Q: What does r2SCAN with spin–orbit coupling + Boltzmann transport with a constant relaxation time give for Lu₂Pd₂In (space group P4/mbm, tetragonal) (r2SCAN-relaxed structure) (remark: the same calculation in r2SCAN missed its lab check on Hall coefficients for a constant mean free path)?
A: The weak-field ordinary Hall coefficient at 295 K with the magnetic field along the a axis is -1.65 ×10⁻¹⁰ m³/C, the low-field ordinary RH (295 K, H ∥ c) is -8.24 ×10⁻¹⁰ m³/C and the ordinary ⟨RH⟩ (295 K, B → 0, orientation average) is -3.85 ×10⁻¹⁰ m³/C.

Task: estimate the r2SCAN+rVV10 result for the etch step (*N)2(*NH)SiF + H(g) → (*N)2SiF• + *NH2 (H• breaking the Si-N back bond (to *NH), from the N side) on Si₃N₄(0001) (β phase) covered by NH₂ at 6.0 per nm² and NH at 6.0 per nm² (cell area 1.50 nm²).
Answer: ZPE correction to the adsorption energy before reaction 0.04 eV

Task: estimate the r2SCAN meta-GGA result for interstitial N in InGaZnO4 (space group P2/m) (with its cations ordered, net spin 1 μB at charge +2 and 2 μB at charge +1, in a metastable form at charge +2) (remark: one charge is never the lowest (negative U); one charge would lose its carrier to a band; this method missed its lab check).
Answer: trap level Et − Ev (1+/2+) -0.12 eV and trap depth Ec − Et (1+/2+) 1.91 eV

Q: What does r2SCAN meta-GGA give for a Ga atom (neighbours O at 1.80, 1.84 and 1.93 Å; H at 1.60 Å; nearest metal Zn at 2.95 Å; 1.6 Å from the defect) at interstitial H (charge -1; as H on metal; nearest metals Ga at 1.6 Å, Zn at 1.9 Å, Zn at 2.6 Å, Ga at 2.7 Å and Ga at 3.1 Å) in In-Ga-Zn oxide (amorphous, 1:3:6 metal atomic ratio) (remark: such values missed their lab check; a learned potential made the glass; usually not the lowest form at this charge)?
A: The ⁷¹Ga C_Q is -21.8 MHz and the quadrupole asymmetry parameter η is 0.62.

Task: estimate the r2SCAN meta-GGA result for an O atom (bonded to 2 In and 1 Ga at 1.81 to 2.18 Å) in In-Ga-Zn oxide (amorphous, 3:1:1 metal atomic ratio) (quenched structure 1, no defects) (remark: such values missed their lab check; a learned potential made the glass).
Answer: NQCC C_Q for ¹⁷O 4.23 MHz and quadrupole asymmetry parameter η 0.26

Task: estimate the r2SCAN+rVV10//rev-vdW-DF2 result for CH₃Cl(a) → CH₃(a) + Cl(a) on the Rh(111) facet (remark: not checked against measurements; the slab's lower magnetic state isn't used).
Answer: reaction energy with each species adsorbed separately -1.51 eV

Task: estimate the r2SCAN meta-GGA result for polar orthorhombic (Pca21) Hf₀.₅Zr₀.₅O₂ with Ce on 6.25% of the cation sites ((001) thin film, in-plane biaxial strain +1%, one Hf₁₅Zr₁₅Ce₂O₆₄ quasirandom supercell, homogeneous ferroelectric switching along the Pbcm path in which O²⁻ penetrates the cation planes) (remark: the same calculation in r2SCAN+rVV10 missed its lab check; real films switch at far lower fields).
Answer: intrinsic coercive field from max. dE/dP along the path, forward switching 15.9 MV/cm and intrinsic switching field from the maximum slope of the energy path, backward 15.9 MV/cm

Task: estimate the r2SCAN meta-GGA result for polar orthorhombic (Pca21) ZrO₂ with Si on 6.25% of the cation sites (stress-free, one Zr₃₀Si₂O₆₄ SQS, monodomain, 1 = long axis, 3 = polarization direction with fluorite as the nonpolar reference) (remark: not checked against measurements; the polar phase is strongly distorted).
Answer: elastic tensor component C11 272 GPa, elastic tensor component C22 359 GPa, elastic tensor component C33 369 GPa, elastic tensor component C23 125 GPa, elastic tensor component C13 82 GPa and elastic tensor component C12 104 GPa

Q: What does HSE06-D3//r2SCAN+rVV10 give for EtCpH adsorbed on α-cristobalite SiO2(101) with 4.9 single silanols per nm² (coverage 0.61 per nm², intact) (remark: the same calculation in r2SCAN+rVV10 missed its lab check)?
A: The adsorption energy (negative if bound) is -0.77 eV.

Task: estimate the r2SCAN meta-GGA result for a Zn atom (bonded to 3 O; to 4 O without the defect; 1.83 Å from the defect) at an O vacancy (charge 0; the missing O was bonded to 1 In and 3 Zn; nearest metals In at 1.5 Å, Zn at 1.8 Å, Zn at 1.9 Å, Zn at 2.6 Å and Zn at 3.0 Å) in In-Ga-Zn oxide (amorphous, 5:1:6 metal atomic ratio) (remark: not checked against measurements; a learned potential made the glass; with the core hole its sign may differ).
Answer: Zn 1s binding energy shift without final-state effects, relative to the Zn average in the defect-free film 0.57 eV and initial-state zinc 1s core-electron binding energy minus that of the same atom without the defect 0.94 eV

Task: estimate the optB88-vdW//rev-vdW-DF2 result for PFO(a) → PO(a) + F(a) on the Mo(110) facet (remark: not checked against measurements).
Answer: reaction energy with each species adsorbed separately -0.80 eV

Q: What does r2SCAN+rVV10 give for a freestanding Ga₂O₃ membrane with (2̄01) faces and 8 cation layers, taken from the β polymorph (C2/m) (Miller indices referred to a 12.2 × 3.0 × 5.8 Å cell, clean surface) (remark: not checked against measurements)?
A: The interlayer spacing between cation layers 1 and 2 (numbered from the surface, averaged over both faces) is 1.343 Å, the interlayer spacing between cation layers 2 and 3 (numbered from the surface, averaged over both faces) is 3.030 Å, the interlayer spacing between cation layers 3 and 4 (numbered from the surface, averaged over both faces) is 1.832 Å and the interlayer spacing between cation layers 4 and 5 (numbered from the surface, averaged over both faces) is 2.843 Å.

Task: estimate the B2GP-PLYP-D3(BJ)//ωB97X-D3(BJ) result for the gas-phase dissociative electron attachment e⁻ + SnI2 → SnI⁻ + I (remark: not checked against measurements).
Answer: thermochemical reaction threshold ΔE(0 K) 1.26 eV

Task: estimate the PBE0-D3(BJ)//ωB97X-D3(BJ) result for gaseous InMe2(tBu) (name: (tert-butyl)dimethylindium) (remark: not checked against measurements).
Answer: ionisation energy (vertical) 7.79 eV, AIE 6.85 eV, EA_adiab 0.42 eV and anion vertical electron detachment energy (VEDE) 1.11 eV

Q: What does rev-vdW-DF2//r2SCAN+rVV10 give for EtSH adsorbed on bare monoclinic HfO2(001) (coverage 0.95 per nm², reacted: split into C2H5S (on Hf) and H (on O), 1 S-H bond opened) (remark: not checked against measurements; the surface is metastable, as it has a lower form; other products may be lower)?
A: The ΔE_ads, reactive, from the gas phase (exothermic < 0) is -1.67 eV.

Q: What does optB88-vdW on rev-vdW-DF2 geometries give for an ordered monolayer of the carboxylic acid C5H10O2 (R-COOH → RCOO* + H*, R = butyl, H* on a surface anion) on pristine (111) face of Cu₂O (molecular coverage 4.84 nm⁻², 3 per periodic cell) (remark: this kind of calculation missed its lab check; such changes were mostly too negative; a non-stoichiometric surface may be more stable; not every molecule is bonded to the surface; protons moved, so the layer isn't quite the equation's product; includes a rearrangement of the surface)?
A: The surface-dipole contribution to the work function change on coating (vacuum-level step, no band bending) is -1.20 eV.

Q: What does harmonic transition-state theory on r2SCAN+rVV10//rev-vdW-DF2 give for splitting of CH₃CCCCH₂* into CH₃CC* + CH₂C* on the mixed aluminum/rhodium-terminated RhAl(110) surface (remark: the same calculation in rev-vdW-DF2 missed its lab check on barriers)?
A: The log₁₀ of the forward rate constant kf (s⁻¹) at 200 °C is -1.1, the log₁₀ of the forward rate constant kf (s⁻¹) at 300 °C is 1.5, the log₁₀ of the forward rate constant kf (s⁻¹) at 400 °C is 3.3 and the log10 of the reverse rate constant in s⁻¹ at 300 °C, per site at unit coverages is 3.7.

Task: estimate the TASK on r2SCAN geometries result for InGaZnO4 (R3m) with Nb on 25% of the In sites (3.1×10²¹ cm⁻³) (crystal with Ga and Zn in separate layers, periodic array of neutral dopants, at the undoped r2SCAN lattice, site symmetry 3m, no spin-orbit coupling) (remark: not checked against measurements; another form is close in energy, and other methods may prefer it; dopant states pin the Fermi level, so the carrier count is an estimate).
Answer: EF − EC 0.912 eV

Task: estimate the rev-vdW-DF2 result for Cu-for-Sn substitution in a freestanding 1T-phase SnS₂ monolayer (remark: such values missed their lab check).
Answer: trap level Et − Ev (1-/0) 1.08 eV, trap depth Ec − Et (1-/0) 0.40 eV, ε(0/-1) vs. vacuum -5.87 eV, trap level Et − Ev (2-/1-) 2.19 eV, trap depth Ec − Et (2-/1-) -0.71 eV and ε(-1/-2) vs. vacuum -4.75 eV

Task: estimate the DFT (PBEsol) result for interstitial H in an amorphous HfO₂ stack with W(110) electrodes on both sides and 6.2 extra O per nm² (interface #1, 1.2 Å from the electrode's outermost atomic layer, 8.8×10¹³/cm²) (remark: one site in one model; not checked against measurements).
Answer: formation energy with the electron reservoir at the electrode Fermi level and H₂ molecules as the atomic reservoir -0.64 eV

Task: estimate the r2SCAN meta-GGA result for MoPt₂ (space group Immm, orthorhombic) (relaxed using the r2SCAN functional, a the shortest axis and c the longest) (remark: the lattice has imaginary phonons at 295 K in one or more functionals).
Answer: product of bulk resistivity and electron mean free path for current along a, with constant mean free path 5.05 ×10⁻¹⁶ Ω m², (ρ₀λ)_b, constant mean free path 10.7 ×10⁻¹⁶ Ω m², ρ₀λ product along c (constant mean free path approximation) 15.1 ×10⁻¹⁶ Ω m² and resistivity-mean free path product ρλ in the constant-λ approximation (from the orientationally averaged conductivity) 8.40 ×10⁻¹⁶ Ω m²

Task: estimate the DFT-LDA result for (Sc, Ta) co-doped monoclinic ZrO₂ (P21/c) with 12.5% Sc and 12.5% Ta on the cation sites (unstressed, disorder represented by a single Zr₂₄Sc₄Ta₄O₆₄ quasirandom cell) (remark: not checked against measurements).
Answer: orientationally averaged ε∞ 5.37

Task: estimate the binary-encounter-Bethe (BEB) theory on Hartree-Fock orbitals with an ωB97M-V threshold result for gaseous Si(NMe2)2(NEtMe) (name: bis(dimethylamido)(ethylmethylamido)silicon) (remark: not checked against measurements).
Answer: total EI cross section (50 eV) 27.0 Å², total EI cross section (70 eV) 28.7 Å², total EI cross section (100 eV) 28.0 Å², total EI cross section (200 eV) 22.2 Å², total EI cross section (500 eV) 13.0 Å² and total EI cross section (1000 eV) 7.88 Å²

Task: estimate the LDA on r2SCAN geometries result for slip by 1/2[1-10] on (111) in cadmium selenide (space group F4̄3m, cubic) (glide set) (remark: not checked against measurements).
Answer: γus (normal relaxation only) 2084 mJ/m²